DFT (r2SCAN) predicts that ScMo3C3 (space group Pm-3m) has a G-modulus of 195 GPa and a Young's modulus of elasticity of 475 GPa.
Boltzmann equation in PET-MAD, on a structure that the potential relaxed and DFT didn't predicts that lanthanum oxytelluride (space group No. 164) (temperature: 300) has a direction-averaged lattice thermal conductivity at 300 K from the phonon BTE with a machine-learning interatomic potential of 7.30 W/m-K, a MLIP-BTE lattice thermal conductivity κ_L in the best-conducting direction at 300 K of 8.51 W/m-K, a min. principal κ_L (300 K, BTE, MLIP) of 6.70 W/m-K, an anisotropy factor κ_lat(max)/κ_lat(min) at T = 300 K from the BTE with MLIP force constants of 1.27, a mean phonon thermal conductivity κ_ph at 300 K for isotopically pure material (Boltzmann transport, machine-learned force field) of 7.45 W/m-K and a mean frequency-normalised phonon linewidth at 300 K from MLIP-based Boltzmann transport of 1.90 %.
r2SCAN+U predicts that CoFe2TcO6 (space group R3) has a computed Kane energy at the minimum direct band gap of 0.05 eV, a computed blueshift of the optical absorption onset from the electronic band gap of 0.06 eV, a birefringence value (Δn) at λ = 589 nm of 0.136 and an index of refraction at 589 nm of 3.13.
DFT (r2SCAN) gives Al₂Ge₃Os₂Ru (space group No. 118) a magnetization M of 0.00 μB per atom.
r2SCAN+rVV10 predicts that Ba2AuAs (space group R-3m) has a G-modulus of 15 GPa and a Young's modulus of elasticity of 38 GPa.
rev-vdW-DF2 gives BBeCN₃ (space group No. 1) a volume per atom of 9.0 A^3/atom.
r2SCAN+rVV10 gives AlGaInSb₃ (space group No. 44) a formation enthalpy of -0.20 eV/atom.
r2SCAN+U predicts that NiO₂Zn (space group No. 166) has a largest atom-resolved magnetic moment of 1.69 μB, a magnetization of 0.00 T and an E(lowest non-FM order) − E(FM) of -6 meV per magnetic atom.
As measured, AlSb (F-43m) has a thermal conductivity of 57 W/(m K) (zincblende, 298 K). Boltzmann equation in r2SCAN predicts that zinc-blende aluminium antimonide has an off-diagonal share of the lattice thermal conductivity at 300 K from r2SCAN Boltzmann transport of 0.41 %, a ratio of largest to smallest principal lattice thermal conductivity at 300 K from the phonon Boltzmann equation at the r²SCAN level of 1.00, a lattice contribution to the thermal conductivity along the least conducting axis at 300 K, calculated by solving the BTE with the r²SCAN functional of 61.35 W/m-K, a mean ratio of phonon line width to phonon frequency at 300 K (DFT-BTE, r2SCAN) of 0.17 % and a Tr(κ_L)/3 at 300 K from DFT (r2SCAN) and the Boltzmann transport equation of 61.35 W/m-K.
DFT (r2SCAN) predicts that NaSn2S4 (space group R-3m) has a volume per atom of 23.1 A^3/atom.
r2SCAN+rVV10 gives BaIn₂P₂ (space group No. 194) a computed band gap E_g of 0.56 eV.
HSE06+D3 gives ordered Mg₀.₅Cd₀.₅I₂ (space group No. 166) a magnetization M of 0.00 μB per atom.